First-principles data

[DD-PBE0 on HSE06 geometries] c-BN, Mg-Mg pair (Mg_B–Mg_B), charge -1, spin 1/2, about C2v symmetry, nucleus: B with 4 N at 1.46 to 1.60 Å, 1.46 Å from the atom with the most spin, mean of 2 alike (remark: the sign means little, as η is near 1): e²qQ/h for ¹¹B = -0.49 MHz